lithium zirconium telluride LiZr3Te6 (space group R-3, #148); r2SCAN+rVV10; V/N 29 Å^3/atom
thortveitite-type manganese pyroarsenate; DFT (r2SCAN); E_f -1.6 eV atom⁻¹
Co(NH2)2 (space group Ibam, #72); r2SCAN+rVV10; E_f -0.2 eV atom⁻¹
Ta4ReRu3 (space group R-3m); DFT-PBE; incompressibility 258 GPa
GdPt2Cu3 (space group R3m); r2SCAN+rVV10 (remark: the magnetic order is undecided); magnetic moment per atom 1.2 μB/atom
Li-Be compound LiBe5 (space group F-43m, #216); DFT (r2SCAN); V/N 9 Å^3/atom
Rb2NaAsF6 (space group Fm-3m, #225); hybrid DFT (HSE06); theoretical electronic band gap 5.9 eV
iron thorium ruthenium oxide FeThRuO6 (space group P21/m, #11); r2SCAN+U; ρ_calc 6.96 g/cm³